{"formula": "NbTe8Ti4", "sg": "C2/m", "xc": "DFT (r2SCAN)", "atomic volume [Å^3/atom]": 26.7}
{"formula": "CoGaTh", "sg": "P-62m", "xc": "DFT (r2SCAN)", "compression modulus [GPa]": 118}
{"formula": "AlSb3Sr3", "sg": "Cmce", "xc": "HSE06 with spin-orbit coupling", "Eg,dir − Eg (HSE06+SOC) [eV]": 0.00, "HSE06 energy gap without minus with spin-orbit interaction [eV]": 0.20}
{"formula": "AlC3La3", "sg": "Pmma", "xc": "r2SCAN+D4", "atomic volume [Å^3/atom]": 21.8}
{"formula": "Cu2S2Se2SiZn", "sg": "C2", "case": "Co_Cu defect", "xc": "the study of a defect (r2SCAN, along one configuration coordinate)", "FWHM of the defect emission band at 300 K [eV]": 0.26, "Huang–Rhys parameter S of the defect center": 6.8}
{"formula": "Cd3Cu10S20Sn5Zn2", "sg": "C2", "xc": "DFT (r2SCAN)", "rigidity modulus [GPa]": 28, "E [GPa]": 74}
{"formula": "delta-InNi", "sg": "Pm-3m", "case": "(111) slab, nonmagnetic calculation", "xc": "DFT (r2SCAN)", "surface energy γ [J/m2]": 1.20}
{"formula": "ferroelectric LiNbO3", "sg": "R3c", "xc": "an optimally tuned hybrid (PBE-based, with a spin-orbit correction)", "theoretical difference between the minimum direct gap and the fundamental gap with the optimally tuned hybrid functional [eV]": 0.07}
{"formula": "Lu6MgZrTa8O32", "sg": "C2", "case": "no spin", "xc": "r2SCANh", "atomic volume [Å^3/atom]": 12.0}
{"formula": "Co2Pt", "sg": "I4/mmm", "xc": "DFT (r2SCAN)", "mean E_vac for a set of vacancies [eV]": 1.23}
{"formula": "S2Sc4Zn", "sg": "Cmcm", "xc": "DFT (r2SCAN)", "theoretical VBM–CBM gap [eV]": 0.00}
{"formula": "Nb3Tc", "sg": "P4/mmm", "case": "(112) slab", "xc": "DFT (r2SCAN)", "work function Φ [eV]": 3.59}
{"formula": "Cs2O3Ti", "sg": "Cmcm", "xc": "derived from HSE06, and from the study of self-trapping (r2SCAN, with the carrier's self-interaction removed), with any spin-orbit correction", "theoretical electron polaron level relative to the valence band maximum, with any spin-orbit correction to Eg [eV]": 3.70}
{"formula": "α-CoO6V2", "xc": "DFT (r2SCAN)", "volumetric mass density [g/cc]": 4.23, "E_hull (compound itself excluded from the hull) [meV per atom]": 6, "E_coh [eV atom⁻¹]": 5.70}
{"formula": "HfZn3", "sg": "Pm-3m", "xc": "DFT (r2SCAN)", "theoretical VBM–CBM gap [eV]": 0.00}
{"formula": "GaN4Ti8", "sg": "I4/m", "case": "(100) slab", "xc": "DFT (r2SCAN)", "surface energy γ [J/m2]": 2.14}
{"formula": "AlFe2Mn", "sg": "I4/mmm", "case": "(112) slab", "xc": "RPBE", "DFT (RPBE) adsorption energy for H* [eV]": -0.63, "RPBE-calculated adsorption energy E_ads for CH3 [eV]": 0.63, "ΔE_H* − ΔE_CH3* from RPBE [eV]": -1.25}
{"formula": "In3Al8BiSb12", "sg": "P1", "case": "start: r²SCAN", "xc": "GW (G0W0@r2SCAN)", "theoretical VBM–CBM gap [eV]": 0.82}
{"formula": "CuIn", "sg": "Pnma", "xc": "DFT (r2SCAN)", "net magnetic moment μ [Bohr magnetons per atom]": 0.00}
{"formula": "TiP4O12", "sg": "Pbcn", "xc": "DFT (r2SCAN)", "compression modulus [GPa]": 24}
{"formula": "tetragonal BaO2", "case": "N_O defect", "xc": "r2SCAN, against HSE06's band edges", "donor ionization energy [eV]": 2.55, "deepest defect energy level (above the VBM or below the CBM, whichever is closer) [eV]": 1.27, "energy of the defect's acceptor level (E_VBM = 0) [eV]": 2.73, "classical capture barrier [eV]": 0.59, "photon energy at the acceptor emission maximum [eV]": 1.61}
{"formula": "CsO8V3", "sg": "P21/m", "xc": "DFT (r2SCAN)", "atomic volume [Å^3/atom]": 14.7}
{"formula": "Al3B2Ru4", "sg": "P4/mmm", "xc": "DFT (r2SCAN)", "compression modulus [GPa]": 241}
{"formula": "F48LuMo8Y7", "sg": "R-3", "xc": "r2SCAN+U", "compression modulus [GPa]": 6}
{"formula": "AlCdSbSe", "sg": "R3m", "xc": "the study of doping limits (r2SCAN, against HSE06's band edges)", "n-type pinning energy below the CBM [eV]": -0.17, "EF − EV at the p-type doping limit [eV]": 0.14}
{"formula": "Cu3Mg2Rh", "sg": "R-3m", "case": "(02-21) slab", "xc": "r2SCAN+rVV10", "surface energy γ [J/m2]": 1.69}
{"formula": "In2AlAsSe3", "sg": "Cm", "xc": "HSE06+D3", "ΔHf [eV atom⁻¹]": -0.62}
{"formula": "InCrO3", "sg": "Pnma", "case": "neutral O vacancy, O-rich", "xc": "DFT (r2SCAN)", "E_f [eV]": 4.69}
{"formula": "Ru2Y5", "sg": "C2/c", "case": "(11-1) slab", "xc": "DFT (r2SCAN)", "work function Φ [eV]": 3.03}
{"formula": "Eu2N3Si", "sg": "Cmce", "xc": "DFT (r2SCAN)", "ΔHf [eV atom⁻¹]": -1.43}
{"formula": "Bi3O7Pb", "sg": "C2221", "case": "(001) slab", "xc": "DFT (r2SCAN)", "remark": "perhaps lowered by a distortion", "surface energy γ [J/m2]": 0.43}
{"formula": "Ge2Ir2U", "sg": "P4/nmm", "case": "nonmagnetic calculation", "xc": "DFT (r2SCAN)", "volumetric mass density [g/cc]": 14.61, "E_coh [eV atom⁻¹]": 5.99, "D(EF) [per eV per atom]": 0.849}